First-principles data

the intrinsic stacking fault on (111) in a random zinc-blende GaAs0.75P0.25 alloy, without segregation
functional: HSE06 on r2SCAN geometries
remark: the same calculation in r2SCAN missed its lab check
γSF: 41.6 mJ/m²

clean molybdenum (110) surface, reaction MoCp2H2 → C10H11Mo* + H* (by C-H scission; MoCp2H2 = bis(cyclopentadienyl)dihydridomolybdenum) at a full inhibitor layer of butanethiol (bound by BuSH → C4H9S* + ½ H2; 5.9 per nm²), 1.54 nm² periodic slab, gas held at 10 Pa
functional: transition-state theory on r2SCAN+rVV10
remark: not checked against measurements; a structure isn't fully relaxed; from a constrained structure, not a true saddle; the inhibitors move aside, over an unknown barrier; with estimated vibrations
log10 of the first-order pre-exponential factor for reaction of the adsorbed species in s⁻¹ at 250 °C: 11.9
log10 k_fwd (k_fwd in s⁻¹, adsorbed reactant) at 250 °C: -34.5

gaseous SiH2(SMe), name: dihydrido(methanethiolato)silicon
functional: binary-encounter-Bethe (BEB) theory on Hartree-Fock orbitals with an ωB97M-V threshold
remark: not checked against measurements
total ionization cross section at an incident electron energy of 50 eV: 10.7 Å²
total ionization cross section at an incident electron energy of 70 eV: 10.8 Å²
total ionization cross section at an incident electron energy of 100 eV: 10.1 Å²
total ionization cross section at an incident electron energy of 200 eV: 7.55 Å²
total ionization cross section at an incident electron energy of 500 eV: 4.23 Å²
total ionization cross section at an incident electron energy of 1000 eV: 2.51 Å²

silanol-terminated SiO2(101) in the α-cristobalite structure, αOH = 4.9 OH/nm² (single silanols only), reaction O-SiPh(OMe)2* + H2O → O-Si(OH)(OMe)2* + C6H6 (co-reactant's ligand exchange; following O-H* + SiPh(OMe)3 → O-SiPh(OMe)2* + MeOH; the grafted Si is bonded to one O of the surface), A = 1.63 nm² per surface cell
functional: transition-state theory on RPBE//r2SCAN+rVV10
remark: r2SCAN+rVV10 missed its lab check on barriers
lg(r/s⁻¹) per free surface site, gas → TS, 1 Torr, 100 °C: -24.9
lg(r/s⁻¹) per free surface site, gas → TS, 1 Torr, 200 °C: -19.3
lg(r/s⁻¹) per free surface site, gas → TS, 1 Torr, 300 °C: -15.7
lg(r/s⁻¹) per free surface site, gas → TS, 1 Torr, 400 °C: -13.1

reactant complex of the gas-phase abstraction Nb((CH3)3CN)(N(CH3)2)3 + H → Nb((CH3)3CN)(CH3NCH2)(N(CH3)2)2 + H2, in the doublet electronic state
functional: PBE0-D3(BJ)//ωB97X-D3(BJ)
remark: not checked against measurements
ΔH(298 K) relative to separated reactants: -36.9 kJ mol⁻¹

H3O⁺-promoted acid hydrolysis of the Si-F bond of the halogen-etched Si model cluster SiH(SiH3)2-F in water, 3 additional explicit waters, etchant concentration 1 mol/L, direct mechanism with no adduct formation, alternative to the lowest-energy path located
functional: ωB97M-V/C-PCM//B3LYP-D4
remark: this method missed its lab check; rough, as a constrained structure stands in for a saddle; probably too high, as the hydronium must stay beside the bond
effective activation Gibbs energy at 25 °C (maximum rise above the lowest preceding minimum, reactants included): 103.2 kJ mol⁻¹

wurtzite AlN (space group P63mc), P on N's site, charge +1, spin 1/2, about C3v symmetry, nucleus: N with 4 Al at 1.85 to 1.91 Å, 3.11 Å from the atom with the most spin, mean of 3 alike
functional: HSE06
smallest-magnitude principal value of the ¹⁴N hyperfine tensor: 3.15 MHz
¹⁴N principal hyperfine coupling constant (middle by magnitude): 3.20 MHz
largest-magnitude principal component of the nitrogen-14 hyperfine interaction: 13.9 MHz
core-polarization contribution to the ¹⁴N isotropic hyperfine coupling constant: -3.45 MHz

amorphous In-Ga-Zn oxide (In:Ga:Zn = 5:1:6), O atom (bonded to 2 In and 2 Zn; 2.43 Å from the defect) at an O vacancy (charge +2; the missing O was bonded to 2 In and 2 Zn; nearest metals In at 2.2 Å, Zn at 2.2 Å, Zn at 2.2 Å, In at 2.3 Å and Zn at 3.6 Å)
functional: r2SCAN
remark: such values missed their lab check; a learned potential made the glass; includes a lasting rearrangement of the glass; the sign means little, as η is near 1
¹⁷O quadrupolar coupling constant C_Q: -2.40 MHz
EFG asymmetry parameter η: 0.99